First-principles data

* hexagonal RuZn2Al6 (P-62m): PET-OMat-S (machine-learned potential) (remark: without LO-TO splitting) top zone-centre optical mode 342 cm^-1